Computed values

[r2SCAN with HSE06 band edges] InAl3P4 (P-43m), interstitial Co, an ordered alloy (remark: a lower state may be missing; less sure for a partly filled d or f shell; the host's gap may be too narrow): transition level above valence band (+2/+1) = 0.41 eV, transition level below conduction band (+2/+1) = 2.00 eV, transition level above valence band (+1/0) = 1.61 eV, transition level below conduction band (+1/0) = 0.79 eV, transition level above valence band (0/-1) = 2.14 eV, transition level below conduction band (0/-1) = 0.27 eV
[HISS] sphalerite zinc(II) selenide, Ge replacing Zn (GeZn), net spin moment: 1 μB for charge +1, 0 μB for charge 0 (remark: this method missed its lab check): transition level above valence band (+1/0) = 1.53 eV, transition level below conduction band (+1/0) = 1.34 eV
[HSE06 on r2SCAN geometries] one extra W atom in organosilicate glass (SiCOH) with a 1:1 methyl:Si ratio, averaged over the lowest-energy site in each cell (remark: not checked against measurements; the glass is a bond-switching model): transition level above valence band (+2/+1) = 1.57 eV, transition level above valence band (+1/0) = 3.05 eV
[HSE06] rutile SnO2 (P42/mnm), Os on Sn's site, net spin 2 μB at charge +2 and 3 μB at charge +1, in a metastable form at charge +2: transition level above valence band (+2/+1) = 0.79 eV, transition level below conduction band (+2/+1) = 2.07 eV
[HSE06] ordered Hf₀.₅Zr₀.₅O₂ (Pc), Si–W complex (SiHf–WHf), ordered phase of the alloy, minimum-energy defect configuration at each q (remark: not checked against measurements): transition level above valence band (+2/+1) = 3.29 eV
[PBEsol on r2SCAN geometries] an extra In atom in densified amorphous SiO2, mean over cells' lowest sites (remark: not checked against measurements; the glass is a bond-switching model): transition level above valence band (+3/+1) = 0.39 eV, transition level above valence band (+1/0) = 4.76 eV
[DD-r2SCAN] rock-salt magnesia, Li–Ti complex (LiMg–TiMg), lowest-energy configuration for each charge state (remark: not checked against measurements): transition level above valence band (+1/0) = 4.31 eV, pressure coefficient of the transition level's height above the valence band (+1/0) = 6 meV/GPa, pressure coefficient of the transition level's depth below the conduction band (+1/0) = 59 meV/GPa
[DD-r2SCAN] 4H-carborundum (P6₃mc), Si–vacancy complex (SiC–VC), lowest-energy configuration for each charge state (remark: not checked against measurements): transition level above valence band (+2/+1) = 1.34 eV, pressure coefficient of the transition level's height above the valence band (+2/+1) = -7 meV/GPa, pressure coefficient of the transition level's depth below the conduction band (+2/+1) = 10 meV/GPa
[HSE06] zinc-blende indium(III) phosphide, Pd replacing In (PdIn), net spin moment: 3 μB for charge 0, 2 μB for charge -1 (remark: the spin is unsure): transition level above valence band (0/-1) = 0.68 eV, transition level below conduction band (0/-1) = 0.67 eV
[DD-r2SCAN] hexagonal gallium(III) nitride, Li–Sc complex (LiGa–ScGa), net spin moment: 3 μB for charge +1, 2 μB for charge 0 (remark: the same atoms are lower as another defect; the spin is unsure): transition level above valence band (+1/0) = 0.32 eV, transition level below conduction band (+1/0) = 3.37 eV
[DD-r2SCAN] monoclinic indium gallium zinc oxide (P2/m), Ga–Zn complex (GaZn–ZnGa), ordered-cation model, N↑ − N↓ equivalent to 1 μB at q = +1 and 0 μB at q = 0, q = +1 not in its lowest-energy configuration but a metastable one: transition level above valence band (+1/0) = 0.78 eV, transition level below conduction band (+1/0) = 3.30 eV
[HSE06 on r2SCAN geometries] interstitial Au atom in amorphous hydrogenated silicon carbonitride, a-SiCN:H, containing 39 at.% H, averaged over the lowest-energy site in each cell (remark: not checked against measurements; the glass is a bond-switching model; charge or spin leaves the guest in some cells; this method may prefer other sites; a charge between them is left out, as it didn't stay on the guest; inside a band): transition level above valence band (+3/+1) = -0.02 eV
[DD-RSH-CAM] Zn2SnO4 (P4122), Pt on Sn's site (remark: spin-orbit coupling matters here, and is left out; less sure for a partly filled d or f shell; the carriers may be the host's own; a charge may not be stable; the host's gap may be too wide): transition level above valence band (+1/0) = 1.59 eV, transition level below conduction band (+1/0) = 3.19 eV
[G0W0@r2SCAN + r2SCAN+rVV10 relaxation energies] CdI2-type hafnium disulphide, Ba replacing Hf (BaHf) (remark: not converged with the cell's size; a charge may not be stable; a lower state may be missing; not checked against measurements): transition level above valence band (-1/-2) = 1.62 eV
[HSE06] theta-aluminium oxide, Mg–N complex (MgAl–NO), lowest-energy configuration for each charge state (remark: the pair may not be bound; not checked against measurements): transition level above valence band (0/-1) = 1.93 eV, pressure coefficient of the transition level's height above the valence band (0/-1) = -3 meV/GPa, pressure coefficient of the transition level's depth below the conduction band (0/-1) = 48 meV/GPa
[HSE06] Cl on N's site beside Cl on N's site in free-standing monolayer h-BN (remark: such values missed their lab check): transition level above valence band (+1/0) = -0.08 eV, transition level relative to the vacuum level (+1/0) = -6.65 eV
[rev-vdW-DF2] Zn adsorbed on free-standing single-layer 2H-WS₂ (remark: its spin or shape changed in this method; such values missed their lab check): transition level above valence band (+1/0) = -0.36 eV, transition level below conduction band (+1/0) = 2.22 eV, transition level relative to the vacuum level (+1/0) = -6.29 eV
[HSE06] monoclinic ZrO2 (P21/c), Se on O's site, on the O site with 3 Zr neighbours at a mean 2.09 Å, net spin 1 μB at charge +1 and 0 μB at charge 0 (remark: it has rearranged away from the named sites; one charge is never the lowest (negative U)): transition level above valence band (+1/0) = 2.01 eV, transition level below conduction band (+1/0) = 3.28 eV
[HISS] ZB gallium(III) arsenide, B–vacancy complex (BGa–VAs), spin state with total moment 0 μB for defect charge +1 and 1 μB for defect charge 0, metastable form of the defect at charge 0 (remark: this method missed its lab check): transition level above valence band (+1/0) = 1.15 eV, transition level below conduction band (+1/0) = 0.57 eV
[G0W0@r2SCAN + r2SCAN relaxation energies] cubic Sc2O3 (Ia-3), Nb on Sc's site, on the 8a site with 6 O neighbours at a mean 2.12 Å (remark: less sure for a partly filled d or f shell; the host's gap may be too narrow; not converged with the cell's size; not checked against measurements): transition level above valence band (+2/+1) = 3.71 eV
[PBEsol on r2SCAN geometries] extra Co atom in OSG (SiCOH) with a CH3:Si ratio of 1:3, averaged over the lowest-energy site in each cell (remark: not checked against measurements; the glass is a bond-switching model): transition level above valence band (+2/+1) = 1.07 eV, transition level above valence band (+1/0) = 3.63 eV, transition level above valence band (0/-1) = 4.20 eV
[HSE06] diamond cubic elemental silicon, Ga–S complex (GaSi–SSi), net spin moment: 0 μB for charge +1, 1 μB for charge 0: transition level above valence band (+1/0) = 0.97 eV, transition level below conduction band (+1/0) = 0.17 eV
[HSE06] Si2CN4 (Aea2), Nb on C's site (remark: less sure for a partly filled d or f shell; the host's gap may be too narrow; this method missed its lab check): transition level above valence band (+2/+1) = 0.39 eV, transition level below conduction band (+2/+1) = 5.40 eV, transition level above valence band (+1/-1) = 3.29 eV, transition level below conduction band (+1/-1) = 2.49 eV
[HSE06] β-Si3N4 (P63/m), Al on Si's site next to Si on N's site, on the N site with 3 Si neighbours at a mean 1.74 Å, net spin 0 μB at charge 0 and 1 μB at charge -1, in a metastable form at charge 0 (remark: one charge is never the lowest (negative U); the pair isn't bound at some charges): transition level above valence band (0/-1) = 3.08 eV, transition level below conduction band (0/-1) = 2.69 eV